First-principles data

PBEsol run on VMo in Cmm2 finished: electron-phonon coupling constant λ = 0.406, electrons' mean free path at 300 K = 8.393 nm
PBEsol run on Sr2CuIn3 in Cm, lattice fixed to that of Sr2AuIn3 finished: electron-phonon coupling constant λ = 0.477, electrons' mean free path at 300 K = 4.872 nm
r2SCAN run on NbMo2CN2 in Amm2 finished: electron-phonon coupling constant λ = 0.325, electrons' mean free path at 300 K = 9.420 nm
PBEsol run on Nb6IrAl in Pm-3, lattice fixed to that of W6IrAl finished: electron-phonon coupling constant λ = 0.735, electrons' mean free path at 300 K = 2.550 nm
PBEsol run on PdAl3 in P2_1/m finished: electron-phonon coupling constant λ = 0.356, electrons' mean free path at 300 K = 11.64 nm
r2SCAN run on NiAs-type titanium arsenide, shear strain of +1.5% between the [11-20] and [1-100] directions finished: electron-phonon coupling constant λ = 0.338, electrons' mean free path at 300 K = 4.048 nm
r2SCAN run on Ta2NbCN2 in Cm finished: electron-phonon coupling constant λ = 0.355, electrons' mean free path at 300 K = 5.388 nm
r2SCAN run on NbW in Cmmm, 10 GPa finished: electron-phonon coupling constant λ = 0.280, electrons' mean free path at 300 K = 16.64 nm
r2SCAN run on CaScNi2Al4 in Amm2, lattice fixed to that of YScNi2Al4 finished: electron-phonon coupling constant λ = 0.321, electrons' mean free path at 300 K = 7.104 nm
PBEsol run on La2Ir in Pnnm finished: electron-phonon coupling constant λ = 0.490, electrons' mean free path at 300 K = 3.965 nm
r2SCAN run on NbMo2 in Cmmm finished: electron-phonon coupling constant λ = 0.274, electrons' mean free path at 300 K = 16.97 nm
r2SCAN run on orthorhombic nickel monosilicide in Pnma finished: electron-phonon coupling constant λ = 0.220, electrons' mean free path at 300 K = 14.83 nm
PBEsol run on La2NiSi3 in Pmm2 (remark: doubtful) finished: electron-phonon coupling constant λ = 0.272
r2SCAN run on W2MoSi in Ama2, lattice fixed to that of V2MoSi finished: electron-phonon coupling constant λ = 0.358, electrons' mean free path at 300 K = 10.61 nm
PBEsol run on Cu6SnSb in Fm-3m, lattice fixed to that of Rh6SnSb finished: electron-phonon coupling constant λ = 0.447, electrons' mean free path at 300 K = 8.996 nm
PBEsol run on MgAg2 in C2/c finished: electron-phonon coupling constant λ = 0.195, electrons' mean free path at 300 K = 28.23 nm
r2SCAN run on Co3NiSi8 in Pm-3m finished: electron-phonon coupling constant λ = 0.291, electrons' mean free path at 300 K = 15.83 nm
PBEsol run on PdPtSi2 in Pmn2_1, lattice fixed to that of CoPtSi2 finished: electron-phonon coupling constant λ = 0.294, electrons' mean free path at 300 K = 11.78 nm
PBEsol run on WRu3 in Pm-3m finished: electron-phonon coupling constant λ = 0.632, electrons' mean free path at 300 K = 7.206 nm, lowest optical phonon at the zone centre (negative if imaginary) = 117.3 cm⁻¹
r2SCAN run on ZnPtSn in F-43m finished: electron-phonon coupling constant λ = 0.487, electrons' mean free path at 300 K = 11.44 nm
r2SCAN run on TiGe in Cmcm finished: electron-phonon coupling constant λ = 0.324, electrons' mean free path at 300 K = 6.157 nm
PBEsol run on orthorhombic nickel germanide, [010] axis strained by +3%, remaining dimensions unchanged finished: electron-phonon coupling constant λ = 0.206, electrons' mean free path at 300 K = 13.14 nm
r2SCAN run on IrCuAl2 in Cmme (remark: doubtful) finished: electron-phonon coupling constant λ = 0.193, electrons' mean free path at 300 K = 59.27 nm
r2SCAN run on VMoP2 in Pmm2, superlattice with a 1 + 1 repeat finished: electron-phonon coupling constant λ = 0.275, electrons' mean free path at 300 K = 6.960 nm